{"formula": "monoclinic LaIn3Bi2", "sg": "#15", "case": "(001)-oriented surface, 13.8 Å film", "xc": "optPBE-vdW", "workfunction [eV]": 4.2}
{"formula": "Mg3Ir2PdIn3", "case": "(10-10) film, about 13 Å thick (on the ordered crystal's own axes), with Ga for the outermost In", "xc": "DFT-PBEsol", "workfunction [eV]": 4.1}
{"formula": "FeCo2B", "case": "(010) film, about 10 Å thick", "xc": "DFT-HSE06", "remark": "doubtful", "workfunction [eV]": 3.9}
{"formula": "monoclinic TiNbSi4", "sg": "#12", "case": "(100)-oriented surface, 6.8 Å film", "xc": "DFT-r2SCAN", "workfunction [eV]": 4.3}
{"formula": "pyrite PdN2", "case": "(110)-oriented surface, 5.1 Å film", "xc": "DFT-PBEsol", "remark": "doubtful", "workfunction [eV]": 4.9}
{"formula": "tetragonal VMo8", "sg": "#139", "case": "(100)-oriented surface, 9.3 Å film", "xc": "DFT-PBEsol", "workfunction [eV]": 4.2}
{"formula": "hexagonal Cu2Si", "sg": "#189", "case": "(10-10)-oriented surface, 4.0 Å film", "xc": "DFT-PBEsol", "workfunction [eV]": 4.7}
{"formula": "tetragonal TaNb2Si2", "sg": "#127", "case": "(100)-oriented surface, 13.4 Å film", "xc": "HSE12", "workfunction [eV]": 4.3}